Simulation summary

When intermetallic Ru2Ti3 (No. 139) (cell parameters taken from Ru2Al3) is calculated with PBEsol, the density of states within about 0.2 eV of the Fermi level is 0.468 states/eV per atom, the Drude plasma energy (mean over directions) is 4.393 eV, the Drude plasma energy (in the basal plane) is 5.020 eV, the Drude plasma energy (along c) is 2.738 eV, the resistivity times mean free path, ρλ (mean over directions) is 12.28 10⁻¹⁶ Ω m² and the resistivity times mean free path, ρλ (in the basal plane) is 9.525 10⁻¹⁶ Ω m². We ran LDA on CdSnSeTe (P3m1) and found that its density of states within about 0.2 eV of the Fermi level is 0.066 states/eV per atom. When hcp yttrium (No. 194) is calculated with PBE, the density of states within about 0.2 eV of the Fermi level is 1.982 states/eV per atom, the mean Fermi velocity is 2.579 10⁵ m/s, the Drude plasma energy (mean over directions) is 3.947 eV, the Drude plasma energy (in the basal plane) is 3.300 eV, the Drude plasma energy (along c) is 4.995 eV and the resistivity times mean free path, ρλ (mean over directions) is 10.40 10⁻¹⁶ Ω m². When 211 MAX phase vanadium aluminum carbide is calculated with r2SCAN, the density of states within about 0.2 eV of the Fermi level is 0.544 states/eV per atom. We ran r2SCAN on rock-salt cadmium selenide (remark: doubtful) and found that its density of states within about 0.2 eV of the Fermi level is 0.062 states/eV per atom. We ran PBEsol on the hafnium molybdenum carbide HfMoC (No. 156) and found that its density of states within about 0.2 eV of the Fermi level is 0.676 states/eV per atom, its mean Fermi velocity is 2.193 10⁵ m/s, its Drude plasma energy (mean over directions) is 2.452 eV, its Drude plasma energy (in the basal plane) is 2.555 eV, its Drude plasma energy (along c) is 2.231 eV and its resistivity times mean free path, ρλ (mean over directions) is 18.54 10⁻¹⁶ Ω m². When TiTaAg2 (P-6m2) (on the lattice of TiTaCu2) is calculated with PBEsol, the density of states within about 0.2 eV of the Fermi level is 0.912 states/eV per atom, the Drude plasma energy (mean over directions) is 4.737 eV, the Drude plasma energy (in the basal plane) is 4.914 eV, the Drude plasma energy (along c) is 4.362 eV, the resistivity times mean free path, ρλ (mean over directions) is 9.867 10⁻¹⁶ Ω m² and the resistivity times mean free path, ρλ (in the basal plane) is 8.941 10⁻¹⁶ Ω m². We ran RPBE on C16 Al2Cu and found that its density of states within about 0.2 eV of the Fermi level is 0.337 states/eV per atom.